intermetallic SrMgRuGa2 in P4/mmm by r2SCAN meta-GGA (remark: metallic, and in good metals electrons carry most of the heat) → bulk over shear modulus 2.52, longitudinal sound speed 4.60 km/s, transverse sound speed 2.34 km/s, mean sound speed 2.63 km/s, Debye temperature 276 K, minimum lattice thermal conductivity 0.64 W/(m K)
Ba2PdAg3 in Fmmm by r2SCAN meta-GGA → interband ε2 (3 eV) 7.3, interband ε2 (5 eV) 3.5
Rh7Ge in Fm-3m by r2SCAN meta-GGA → absorption of a small sphere in water (400 to 700 nm) 11 μm²/μm³, absorption of a small sphere in water (700 to 1350 nm) 2.1 μm²/μm³
Bi2MgMnO6 (bismuth magnesium manganese oxide) in P2_1/c by r²SCAN+U → log moment slope with log volume 0.44, hydrostatic bulk modulus 109 GPa
Sr2Ta5O9 (strontium tantalum oxide) in P4/mmm by r2SCAN meta-GGA → states at the Fermi level 0.13 per eV per atom
intermetallic PdZnIn in I4/mmm by r2SCAN meta-GGA → mean interband ε2 from 800 to 2500 nm 28
La2NiGe2 in C2/m by r2SCAN meta-GGA → elastic constant (C44) 41.9 GPa, elastic constant (C55) 25.7 GPa, elastic constant (C66) 29.8 GPa, elastic constant (C15) -6.4 GPa, elastic constant (C25) 11.8 GPa, elastic constant (C35) 7.5 GPa
CaMoON2 in P1 by r2SCAN meta-GGA → r2SCAN gap without the coupling 1.14 eV